Task: estimate the PBE0-D3(BJ)//ωB97X-D3(BJ) result for the gas-phase reaction SiCl(CH3)3 + SiH3OSiOSiH3 → Si(CH3)3(SiCl(OSiH3)2) (second reactant: a molecular model of a twofold Si, which is a silylene; surface modeled: silica) (remark: not checked against measurements).
Answer: 298 K activation enthalpy for the singlet channel measured from the separated-reactant asymptote 43.6 kJ mol⁻¹

Q: What does DFT-r2SCAN give for a Zn atom (bonded to 4 O; 3.06 Å from the defect) at an O vacancy holding one H (charge -1; as H on metal; the missing O was bonded to 1 In, 1 Ga and 1 Zn; nearest metals In at 2.0 Å, Zn at 2.0 Å, Ga at 2.0 Å, Ga at 3.0 Å and Zn at 3.7 Å) in InGaZnO4 in a low-density amorphous state at 4.75 g/cm³ (remark: not checked against measurements; a learned potential made the glass; it may ionize in a larger cell; metals trap two of the electrons, and in HSE06 such forms are almost never as stable as charge +1; without the cell's charged background, about 0.2 eV higher per unit of positive charge; with the core hole its sign may differ)?
A: The initial-state Zn 1s core-level shift (CLS) from the mean Zn binding energy in the defect-free film is 0.06 eV and the initial-state Zn 1s core-level binding energy shift relative to the same atom in the defect-free structure is 0.00 eV.

Task: estimate the RPBE//rev-vdW-DF2 result for breakdown of Ni(CO)3 already adsorbed on Al/Ni-terminated NiAl(110) into Ni(CO)2* and CO*.
Answer: activation barrier relative to the adsorbed reactant 0.29 eV

Task: estimate the DD-RSH-CAM result for Zr(Si) in α-quartz silica (remark: a further charge may be stable; the carriers may be the host's own; a charge may not be stable).
Answer: maximum stable charge state 2 e

Q: What does optB88-vdW//rev-vdW-DF2 give for the reaction ring-C6* → chain-C6* on Si-terminated tetragonal WSi2(112) (chain-C6: a chain of bare carbon atoms, ring-C6: a ring of bare carbon atoms) (remark: not checked against measurements; the surface itself rearranges; a pose that displaces a surface atom is lower)?
A: The energy of reaction with all species adsorbed separately is -1.79 eV.

Q: What does binary-encounter-Bethe (BEB) theory on Hartree-Fock orbitals with an ωB97M-V threshold give for gaseous PEt3 (name: triethylphosphine) (remark: not checked against measurements)?
A: The Maxwellian EII rate coefficient at kT_e = 2 eV is 6.6e-16 m³/s, the Maxwellian EII rate coefficient at kT_e = 3 eV is 4.5e-15 m³/s, the Maxwellian EII rate coefficient at kT_e = 5 eV is 2.7e-14 m³/s and the Maxwellian EII rate coefficient at kT_e = 10 eV is 1.4e-13 m³/s.

Task: estimate the PBEsol on HSE06 geometries result for V(Ge) in diamond-cubic germanium (at the measured lattice, charge -3, spin 1/2, about C1 symmetry, nucleus: Ge with 4 Ge at 2.46 to 2.52 Å, 5.63 Å from the atom with the most spin) (remark: probably depends on the cell's size; sensitive to the k-mesh).
Answer: local spin population from Voronoi analysis 0.015 electrons

Task: estimate the HSE06 on r2SCAN+rVV10 geometries result for antipolar orthorhombic (Pbca) Hf0.5Zr0.5O2 doped with 6.25 cat.% Ga, charge-compensated by oxygen vacancies on 1.56% of the O sites (clamped to the polar phase's (111) plane at -3% biaxial strain, in its own lowest orientation, one quasi-random Hf15Zr15Ga2O63 cell) (remark: not checked against measurements).
Answer: computed VBM–CBM gap (counting any defect levels) 4.97 eV

Q: What does r2SCAN+rVV10 give for TiO2 in the anatase structure with Ti-site substitution of 2 Te per 8 f.u. (one quasi-random cell, stress-free, space group P-1) (remark: not checked against measurements)?
A: The avg. bond distance for Ti is 1.920 Å, the effective coordination number (ECoN) of Ti is 5.4, the avg. bond distance for Te is 1.967 Å and the effective coordination number (ECoN) of Te is 3.8.

Task: estimate the DFT-PBEsol result for 6.9 Cl/nm² at the interface of two hcp Ru(10-10) crystals (listed from the bottom up, close-packed rows parallel) (remark: the same calculation in r2SCAN missed its lab check; an idealized interface).
Answer: lowest work of separation over all cuts 2.27 J/m²

Task: estimate the scalar-relativistic r2SCAN result for a pair of neutral Mn and Os atoms in vacuum (lowest electronic state found, relative to the separate atoms) (remark: not checked against measurements).
Answer: interaction energy ΔE_int at 0.3 Å 10438.0 eV, interaction energy ΔE_int at 0.35 Å 6928.8 eV, interaction energy ΔE_int at 0.4 Å 4695.5 eV, interaction energy ΔE_int at 0.45 Å 3275.1 eV, interaction energy ΔE_int at 0.5 Å 2349.7 eV and interaction energy ΔE_int at 0.6 Å 1272.4 eV

Task: estimate the ωB97M-V/SMD//B3LYP-D4 result for Si nitride Si-N bond cleavage by HF + H3O⁺ (Si(NH2)3-NH2 cluster, water as solvent) (3 further explicit waters, etchant at 1 mol/L, its parts already together, associative path) (remark: this method missed its lab check; ωB97M-V's Si-N barriers are far below those from measured etch rates).
Answer: in vacuo electronic energy contribution to the free energy of activation at 25 °C -4.3 kJ mol⁻¹, continuum solvation correction ΔΔG_solv to the free-energy barrier at 25 °C 37.6 kJ mol⁻¹, ΔZPE term of the free-energy barrier ΔG‡ at 25 °C -2.4 kJ mol⁻¹, thermal correction to ΔH‡ at 25 °C (ZPE not included) 1.4 kJ mol⁻¹ and -TΔS term in the Gibbs free energy barrier at 25 °C -3.3 kJ mol⁻¹

Task: estimate the rev-vdW-DF2 result for gaseous Ni(C13H14) (C13H14 has SMILES c1c[cH-]c(CCCc2ccc[cH-]2)c1) (from the crystal with space group P21/c, 4 formula units per primitive cell).
Answer: permanent dipole moment 0.73 D and average Ni–C bond length 2.162 Å

Task: estimate the ωB97M-V/C-PCM//B3LYP-D4 result for aqueous-phase rupture of the Ge–O linkage in Ge(OH)3-OSiH3, a cluster mimicking the oxide on SiGe, by the H2PO4⁻ anion (3 further explicit waters, etchant at 1 mol/L, an alternative to the lowest path found, associative path) (remark: this method missed its lab check).
Answer: effective activation Gibbs energy at 25 °C (maximum rise above the lowest preceding minimum, reactants included) 39.0 kJ mol⁻¹

Task: estimate the ωB97M-V//ωB97X-D3(BJ) result for gaseous Ru(EtCp)2 (name: bis(ethylcyclopentadienyl)ruthenium).
Answer: Ru 4d weight in the hole orbital created by vertical ionization 85 %, C 2p weight in the hole orbital created by vertical ionization 13 % and rms radius of the hole orbital for vertical ionization 1.4 Å

Task: estimate the RPBE//rev-vdW-DF2 result for CHCHC(ads) → CCHC(ads) + H(ads) on Rh(111) at a N precoverage of 4.0 nm⁻² (1.01 nm² cell) (remark: not checked against measurements).
Answer: energy of reaction with all species adsorbed separately 0.57 eV

Task: estimate the r2SCAN+rVV10 result for wurtzite GaN with Mg on 33.3% of the cation sites and Nb on 16.7% of the cation sites (stress-free, one quasi-random Ga24Mg16Nb8N48 cell).
Answer: average Born dynamical charge of Ga transverse to the c axis 2.78 e, Z*33(Ga), mean, with axis 3 along c 2.83 e, average Born dynamical charge of Nb transverse to the c axis 4.05 e, Z*33(Nb), mean, with axis 3 along c 4.40 e, average Born dynamical charge of Mg transverse to the c axis 1.85 e and Z*33(Mg), mean, with axis 3 along c 2.12 e

Task: estimate the r2SCAN + T-matrix and Boltzmann transport result for Se(C) in 4H-silicon carbide (4H polytype, hexagonal (h) C site, charge +2, no free-carrier scattering, averaged over directions) (remark: this method missed its lab check on dopants that give free carriers; the defect's scattering is probably a little low).
Answer: critical defect density nc for a 10% loss of lattice thermal conductivity (LTC) at 300 K 2.5e+18 cm^-3 and critical defect density nc for a 50% loss of lattice thermal conductivity (LTC) at 300 K 5.7e+19 cm^-3

Task: estimate the r2SCAN+rVV10 result for the polar Pca2₁ phase of HfO2 with 12.5 cat.% Nb and N on 6.25% of anion sites (stress-free, one quasi-random Hf28Nb4O60N4 cell).
Answer: density 10.070 g/cm3 and effective polar phonon wavenumber 312 cm-1

Task: estimate the harmonic transition-state theory on RPBE//rev-vdW-DF2 result for *MoO2Br → *MoOBr + *O on t-MoSi2(112) (tetragonal phase, Si-terminated).
Answer: log₁₀(k_−1/s⁻¹), reverse step, per site with θ = 1 for each reacting adsorbate, T = 300 °C 3.0

Q: What does DFT-HSE06 give for V(Al) in theta-alumina (charge -1, spin 1, on the Al site with 4 O at a mean 1.77 Å, about C2h symmetry, nucleus: Al with 6 O at 1.85 to 2.02 Å, 1.89 Å from the atom with the most spin, mean of 4 alike) (remark: the isotropic part lacks core polarization)?
A: The a_iso(²⁷Al) is -12.3 MHz and the ²⁷Al dipolar hyperfine coupling b (A∥ = a_iso + 2b) is 0.63 MHz.

Task: estimate the DFT-HSE06 result for Se(O) in monoclinic hafnium oxide (on the O site with 4 Hf neighbours at a mean 2.20 Å, net spin 0 μB at charge +6 and 1 μB at charge +5, in a metastable form at charge +6) (remark: it has rearranged away from the named sites; one charge is never the lowest (negative U); an unsure charge correction; the host also self-traps holes; such energies were too low in their lab check).
Answer: vertical valence-band-to-defect transition energy, initial charge +6 3.77 eV

Q: What does DFT-HSE06 give for an interstitial H2O (molecular or as 2 OH) in a-In-Ga-Zn-O with In:Ga:Zn = 5:1:3 (at a site beside a void where it rests at charge 0 as two hydroxyls, with O bonded to In at 2.11 Å, Zn at 2.12 Å, In at 2.28 Å, and O bonded to Zn at 2.13 Å, In at 2.28 Å, Zn at 2.37 Å, Zn at 2.50 Å, Fermi level at the conduction band minimum, against water vapour) (remark: a learned potential made the glass; not checked against measurements, and a related check on crystals missed; without dispersion; one site in one model)?
A: The energy required to form the defect in charge state 0 is -1.40 eV.

Q: What does B2GP-PLYP-D3(BJ)//ωB97X-D3(BJ) give for free-electron attachment to gas-phase Ni(NH2) producing the atomic nickel anion and neutral NH2 (remark: not checked against measurements; the double hybrid and the other functionals disagree; spin-contaminated; an electronic state is unsure)?
A: The thermodynamic threshold energy at 0 K is 0.78 eV.